First-principles data

Sc2TaIr9 (No. 123)
functional: r2SCAN
mean imaginary part of the interband dielectric function from 800 to 2500 nm: 44

Y6Bi2TeSe3 (C2/m)
functional: HSE06
computed VBM–CBM gap: 0.00 eV

LiAgV2O4F4 (No. 13)
functional: r2SCAN shifted to the HSE06 gap
E_onset (direct absorption, α = 1/μm): 3.18 eV
computed E_onset − Eg: 0.01 eV
E_onset (direct absorption, α = 10/μm): 3.22 eV
linear absorption coefficient (direct transitions, 589 nm): 0.00 per μm
ideal solar cell efficiency for a 0.5 μm thick absorber with direct absorption only: 2.9 %

TiMnRu2 (No. 225)
functional: r2SCAN
3d-projected local density of states at the Fermi level per eV per titanium atom: 0.49
3d-projected local density of states at the Fermi level per eV per manganese atom: 0.48
4d-projected local density of states at the Fermi level per eV per ruthenium atom: 0.67

YScAg (No. 107)
functional: r2SCAN
mean imaginary part of the interband dielectric function from 800 to 2500 nm: 27

Ag2AlSbS4 (No. 1)
functional: r2SCAN
linear pressure coefficient of Eg: -86.2 meV/GPa
computed change in band gap per unit volumetric strain: 3.42 eV
inverse volume compressibility: 39.7 GPa

Cs2RbSmF6 (No. 14)
functional: r2SCAN
remark: 4f levels left out
E above hull: 8 meV per atom
mass density: 4.43 g/cm^3

LaPd4Sb (No. 65)
functional: r2SCAN
reflectance at 450 nm: 45 %
reflectance at 550 nm: 50 %
reflectance at 633 nm: 57 %
reflectance at 650 nm: 58 %

TmAl3C3 (No. 194)
functional: r2SCAN
mean Bader atomic volume of thulium: 12.8 Å3
mean Bader atomic volume of aluminum: 4.4 Å3
mean Bader atomic volume of carbon: 19.8 Å3

CrNi2Ir (No. 123)
functional: r2SCAN
computed Eg^SOC: 0.00 eV

Mg3Pd2Ga4 (No. 12)
functional: r2SCAN
interband ε2 at 3 eV: 12
interband ε2 at 5 eV: 4.9

CsKU2O7 (No. 123)
functional: r2SCAN shifted to the HSE06 gap
E_onset (direct absorption, α = 1/μm): 4.37 eV
computed E_onset − Eg: 0.88 eV
E_onset (direct absorption, α = 10/μm): 4.47 eV
linear absorption coefficient (direct transitions, 589 nm): 0.00 per μm
ideal solar cell efficiency for a 0.5 μm thick absorber with direct absorption only: 0.0 %

Sc6MgAg5 (No. 71)
functional: r2SCAN
reflectance at 450 nm: 41 %
reflectance at 550 nm: 40 %
reflectance at 633 nm: 44 %
reflectance at 650 nm: 46 %

Mg3Pt2Si2 (No. 57)
functional: r2SCAN
N(EF): 0.25 per eV per atom

Zr2NbAl2 (No. 127)
functional: r2SCAN
mean Bader atomic volume of zirconium: 16.8 Å3
mean Bader atomic volume of niobium: 23.3 Å3
mean Bader atomic volume of aluminum: 20.6 Å3

(NH4)2(N2H6)(SO4)2 (P-1)
functional: r2SCAN+rVV10 shifted to the HSE06 gap
refractive index in the long-wavelength limit: 1.57
high-frequency dielectric constant: 2.47
589 nm refractive index: 1.58
long-wavelength refractive-index anisotropy: 0.030
birefringence at 589 nm: 0.031
Abbe number: 86